First-principles data

## KAu2PSe4 in #23, external pressure of 6 GPa
r²SCAN results
lowest optical phonon at the zone centre (negative if imaginary): -33.02 cm⁻¹